Calculated properties

Compound  System  Theory  Remark  Change in adsorption energy from the clean surface (positive if weaker) [eV]
CHOH on EtCp-precovered Mo(110) (2.3 EtCp/nm²)  1.75 nm² cell  optB88-vdW//rev-vdW-DF2  the same calculation in rev-vdW-DF2 missed its lab check on clean surfaces; an adsorbed state may be short-lived; the clean surface's cell may differ in width  0.22
SiH3 adsorbed on Ru(0001) precovered with 3.1 Me-amd per nm²  1.59 nm² cell, Me-amd: N,N'-dimethylacetamidinate  rev-vdW-DF2  this method missed its lab check on clean surfaces; the clean surface's cell may differ in width  0.60
N2O* on Rh(111) at an acac precoverage of 1.9 nm⁻²  1.57 nm² cell, acac: acetylacetonate  r2SCAN+rVV10//rev-vdW-DF2  the same calculation in rev-vdW-DF2 missed its lab check on clean surfaces; the slab's lower magnetic state isn't used; the clean surface's cell may differ in width  -0.03
HCOOH adsorbed on (111)-oriented iridium after prior adsorption of 1.9 C₅H₅ groups per nm²  1.61 nm² cell  rev-vdW-DF2  this method missed its lab check on clean surfaces; the layer has a lower arrangement that the search missed; the clean surface's cell may differ in width  0.14